crystal	symmetry	system	method	result
WPd4	R-3m	neutral C interstitial, 35-atom cell	HSE	DOS within ~0.4 eV of EF 0.679 states/eV per atom
La₂Ag₃CuSn₄	P4̄m2, No. 115	neutral antisite silver on the tin sublattice (site 2 of 3), 30-atom supercell	DFT-LDA	DOS within ~0.4 eV of EF 0.390 states/eV per atom
TiTaRu6	P4/mmm	neutral Ru-on-Ta antisite, 32-atom cell	HSE	DOS within ~0.4 eV of EF 0.827 states/eV per atom
TiMnCo₂	P4/mmm, No. 123	-	GGA-PBEsol	DOS within ~0.4 eV of EF 0.608 states/eV per atom; degree of spin polarisation around EF -1.51 %; largest single-site spin moment (m_max) 2.960 μB
Ti₂MnIr₂NiAl₂	P4̄m2, No. 115	-	vdW-DF-cx	DOS within ~0.4 eV of EF 0.481 states/eV per atom
Ta4Nb4Ru	I4/mmm	-	r²SCAN	DOS within ~0.4 eV of EF 0.993 states/eV per atom; ΔE_mix vs. I4/mmm Ta₈Ru and I4/mmm Nb₈Ru 26.74 meV per atom
Sr2CaCu2	P4/mbm	neutral B interstitial, 30-atom cell	GGA-PBEsol	DOS within ~0.4 eV of EF 0.666 states/eV per atom
PtPbAsO₆	P312, No. 149	neutral hydrogen interstitial, 27-atom supercell	GGA-PBEsol	DOS within ~0.4 eV of EF 0.297 states/eV per atom
Lu₃ScNb₄Si₄	I4mm, No. 107	-	HSE	DOS within ~0.4 eV of EF 0.629 states/eV per atom
InRuCo₂C	Cmmm, No. 65	-	r²SCAN	DOS within ~0.4 eV of EF 0.485 states/eV per atom; degree of spin polarisation around EF -20.58 %; largest single-site spin moment (m_max) 1.021 μB
Ni₃₅Si	P6̄m2, No. 187	-	GGA-PBEsol	DOS within ~0.4 eV of EF 1.573 states/eV per atom; degree of spin polarisation around EF -63.88 %; largest single-site spin moment (m_max) 0.687 μB
Ti₇CN₆	C2/m, No. 12	neutral titanium vacancy (site 1 of 4), 42-atom supercell	HSE	DOS within ~0.4 eV of EF 0.269 states/eV per atom
Cs₂TaBr₆	Fm3̄m, No. 225	neutral tantalum vacancy, 36-atom supercell	r2SCAN+SOC	DOS within ~0.4 eV of EF 0.495 states/eV per atom
Ta₂Nb₃C₂N₃	P3m1, No. 156	neutral native carbon interstitial, 40-atom supercell	r2SCAN+SOC	DOS within ~0.4 eV of EF 0.281 states/eV per atom
Au₄SnSiSb₂	Imma, No. 74	-	DFT-LDA	DOS within ~0.4 eV of EF 0.409 states/eV per atom
pentatantalum trisilicide	Fmmm, No. 69	platinum incorporated on the tantalum sublattice (site 1 of 3), 1-in-20 replacement	HSE	DOS within ~0.4 eV of EF 0.329 states/eV per atom
TaNb₅C₃	R3, No. 146	neutral tantalum vacancy, 36-atom supercell	HISS	DOS within ~0.4 eV of EF 0.325 states/eV per atom
La₂Pd₃AlSi₄	P4̄m2, No. 115	-	HSE	DOS within ~0.4 eV of EF 0.277 states/eV per atom
δ-chromium	-	substitutional silicon dopant (14-fold site), 1-in-32 replacement	GGA-PBEsol	DOS within ~0.4 eV of EF 0.826 states/eV per atom
1T-niobium disulfide	-	nitrogen incorporated on the sulfur sublattice, 1-in-18 replacement	r2SCAN+D3(BJ)-ATM	DOS within ~0.4 eV of EF 0.426 states/eV per atom
CaAgZnSi₂	I4̄m2, No. 119	neutral silver vacancy, 25-atom supercell	r²SCAN	DOS within ~0.4 eV of EF 0.222 states/eV per atom
MoB3	R-3m	-	HSE	DOS within ~0.4 eV of EF 0.085 states/eV per atom
Y₂Cu₃Zn₄Al	P4̄m2, No. 115	gallium incorporated on the aluminum sublattice, 1-in-4 replacement	GGA-PBEsol	DOS within ~0.4 eV of EF 0.525 states/eV per atom
Zr4CoNi3Bi4	P-43m	-	GGA-PBEsol	DOS within ~0.4 eV of EF 0.635 states/eV per atom; G_VRH 55.72 GPa; VRH Young's modulus 144.9 GPa; maximum phonon frequency at Γ (simulation cell) 204.9 cm-1; Poisson's ratio (Voigt–Reuss–Hill average) 0.300; longitudinal wave velocity of the polycrystalline aggregate 4.394 km/s